DFT results

Task: estimate the DFT (LDA) result for KLiO (space group F-43m).
Answer: conduction-band effective mass 0.45 mₑ

Task: estimate the OFR2 result for cubic Ag3BiSe4 (space group P-43m, cubic).
Answer: ΔEf -0.07 eV/atom